alpha-quartz SiO2, defect pair of substitutional P on the Si site and the O vacancy, charge 0, spin 1/2, about C1 symmetry, nucleus: O with 1 P at 1.60 Å and 1 Si at 1.63 Å, 3.13 Å from the atom with the most spin / r²SCAN on HSE06 geometries / quadrupole coupling eQVzz/h of ¹⁷O -7.17 MHz / net spin on the atom (in its Voronoi cell) 0.014 electrons
monoclinic HfO2 [P2_1/c, No. 14], interstitial Fe atom, charge +3, spin 3/2, about Ci symmetry, nucleus: O with 1 Fe at 1.84 Å and 3 Hf at 2.17 to 2.23 Å, 1.84 Å from the atom with the most spin, mean of 2 alike / r²SCAN on HSE06 geometries / quadrupole coupling eQVzz/h of ¹⁷O -3.90 MHz / net spin on the atom (in its Voronoi cell) 0.023 electrons
sapphire (Al2O3), substitutional As on the Al site, charge -1, spin 1/2, about C3 symmetry, nucleus: O with 3 Al at 1.79 to 1.89 Å, 2.59 Å from the atom with the most spin, mean of 3 alike / r²SCAN on HSE06 geometries / quadrupole coupling eQVzz/h of ¹⁷O 2.74 MHz / net spin on the atom (in its Voronoi cell) 0.043 electrons